crystal; space group; case; functional; remark; result
amorphous InGaZnO4; -; "Ga atom (neighbours O at 1.81, 1.83, 1.89 and 1.89 Å; nearest metal In at 2.98 Å; 2.45 Å from the defect) at an O vacancy (charge +2; the missing O was bonded to 2 In and 1 Zn; nearest metals In at 2.2 Å, Ga at 2.4 Å, Zn at 2.7 Å, Ga at 3.0 Å and In at 3.0 Å)"; r2SCAN ΔSCF; "not checked against measurements; a learned potential made the glass; without the cell's charged background, about 0.2 eV higher per unit of positive charge"; Ga 2p XPS binding energy shift vs. the mean over Ga atoms in the defect-free film -0.05 eV
fully strained Al0.25Ga0.75N on (0001) GaN; -; "Ga atom (bonded to 3 N at 1.93 to 1.94 Å; 2.0 Å from the defect's centre; 1.6 Å into the GaN from the interface at the N face (000-1) of GaN) at an N vacancy (charge +1; 0.9 Å into the GaN from the interface at the N face (000-1) of GaN) in a stack"; HSE06 ΔSCF; "atoms' shifts narrowly missed their lab check; one small model of the interface; the alloy is an ordered stand-in"; Ga 2p binding energy minus its average over interior sites of the GaN without the defect 0.54 eV
beta-Ga2O3; C2/m; Mg_Ga–Ga_i, charge +2, on the Ga site with 4 O at 1.84 to 1.87 Å and the Ga site with 6 O at 1.94 to 2.07 Å, atom: Ga with 4 O at 1.76 to 1.89 Å and 1 Mg at 2.55 Å, part of the defect; HSE06 ΔSCF on r2SCAN geometries; such values missed their lab check, which had only other elements; Ga 2p core-level binding energy shift relative to the average over Ga sites in the perfect crystal 1.34 eV
amorphous In-Ga-Zn oxide (In:Ga:Zn = 1:3:2); -; "Ga atom (with a share of the trapped electrons; neighbours O at 1.89, 1.92 and 1.94 Å; nearest metal Zn at 2.38 Å; 3.25 Å from the defect) at interstitial H (charge -1; as a hydroxyl; nearest metals Zn at 2.4 Å, Zn at 2.5 Å, Ga at 2.5 Å, Zn at 2.8 Å and In at 3.1 Å)"; HSE06 ΔSCF on r2SCAN geometries; "not checked against measurements; a learned potential made the glass; metals trap two of the electrons, and in HSE06 such forms are almost never as stable as charge +1; includes a lasting rearrangement of the glass; without the cell's charged background, about 0.2 eV higher per unit of positive charge"; Ga 2p XPS binding energy shift vs. the mean over Ga atoms in the defect-free film -0.91 eV
zinc blende GaAs; -; C_As–V_As, charge +2, atom: Ga with 1 C at 1.98 Å and 2 As at 2.46 Å, 2.0 Å from the defect; PBEsol ΔSCF on r2SCAN geometries; "such values missed their lab check, which had only other elements; one k-point can split like atoms by about 0.3 eV"; Ga 2p core-level shift relative to the perfect crystal 0.79 eV
GaN capped with SiO2 on its polar surfaces; -; "Ga atom (bonded to 3 N at 1.97 to 2.12 Å and 1 Ga at 2.63 Å; 1.8 Å from the defect's centre; 6.2 Å into the GaN from the interface at the Ga face (0001) of GaN) at an N vacancy (charge -1; 5.9 Å into the GaN from the interface at the N face (000-1) of GaN) in a stack"; r2SCAN ΔSCF on HSE06 geometries; "atoms' shifts narrowly missed their lab check; one small model of the interface"; Ga 2p binding energy shift with respect to the same atom without the defect -0.76 eV
amorphous 1:3:6 indium-gallium-zinc oxide; -; "Ga atom (neighbours O at 1.82, 1.87, 1.92 and 2.06 Å; H at 1.71 Å; nearest metal Zn at 2.92 Å; 1.71 Å from the defect) at interstitial H (charge -1; as H on metal; nearest metals Ga at 1.7 Å, Zn at 1.8 Å, Ga at 2.2 Å, Ga at 2.6 Å and In at 3.5 Å)"; LAK ΔSCF on r2SCAN geometries; "not checked against measurements; a learned potential made the glass; usually not the lowest form at this charge; without the cell's charged background, about 0.2 eV higher per unit of positive charge"; Ga 2p XPS binding energy shift vs. the mean over Ga atoms in the defect-free film -0.36 eV
amorphous 1:4:1 indium-gallium-zinc oxide; -; "Ga atom (with a share of the trapped electrons; neighbours O at 1.87, 1.91 and 1.92 Å; nearest metal In at 2.67 Å; 1.65 Å from the defect) at an O vacancy (charge 0; the missing O was bonded to 1 In and 1 Ga; nearest metals Ga at 1.6 Å, In at 1.7 Å, Ga at 2.8 Å, Zn at 3.0 Å and Ga at 3.7 Å)"; LAK ΔSCF on r2SCAN geometries; "not checked against measurements; a learned potential made the glass"; Ga 2p XPS binding energy shift vs. the mean over Ga atoms in the defect-free film -0.40 eV
amorphous 1:1:4 indium-gallium-zinc oxide; -; "Ga atom (neighbours O at 1.87, 1.92, 1.94, 1.95 and 2.02 Å; nearest metal Zn at 2.99 Å; 2.47 Å from the defect) at interstitial H (charge +1; as a hydroxyl; nearest metals Ga at 2.5 Å, Zn at 2.5 Å, Zn at 2.6 Å, Zn at 2.7 Å and In at 2.8 Å)"; LAK ΔSCF on r2SCAN geometries; "not checked against measurements; a learned potential made the glass; without the cell's charged background, about 0.2 eV higher per unit of positive charge"; Ga 2p XPS binding energy shift vs. the mean over Ga atoms in the defect-free film 0.24 eV
amorphous HfO2 film on amorphous In3GaZn2O8; -; "Ga atom (bonded to 6 O at 1.95 to 2.05 Å; 4.0 Å into the amorphous In3GaZn2O8 from the interface) in a stack"; HSE06 ΔSCF; "atoms' shifts narrowly missed their lab check; one small model of the interface"; core-level shift (CLS) of Ga 2p from its mean binding energy at interior sites of the amorphous In3GaZn2O8 0.07 eV
CuAu-type In0.5Ga0.5As; -; V_As–H_i, In and Ga in alternate (001) planes (the real alloy is mostly random), charge +2, atom: Ga with 3 As at 2.40 to 2.41 Å, 3.1 Å from the defect; r2SCAN ΔSCF; "such values missed their lab check, which had only other elements; one k-point can split like atoms by about 0.3 eV"; "Ga 2p core-level shift relative to the perfect crystal 0.86 eV; initial-state Ga 2p binding-energy shift with respect to the pristine crystal 0.92 eV; final-state relaxation contribution to the Ga 2p BE shift from the perfect-lattice value -0.06 eV"
α-GaN; -; H_i–H_i, charge 0, atom: Ga with 4 N at 1.93 to 1.99 Å, 1.9 Å from the defect; PBEsol ΔSCF on r2SCAN geometries; such values missed their lab check, which had only other elements; Ga 2p core-level shift relative to the perfect crystal 0.06 eV
amorphous 4:1:1 indium-gallium-zinc oxide; -; "Ga atom (neighbours O at 1.81, 1.81, 1.87 and 1.88 Å; nearest metal Ga at 3.11 Å), defect-free, quenched sample 2"; LAK ΔSCF on r2SCAN geometries; "not checked against measurements; a learned potential made the glass"; Ga 2p XPS binding energy shift vs. the mean over Ga atoms in the defect-free film -0.14 eV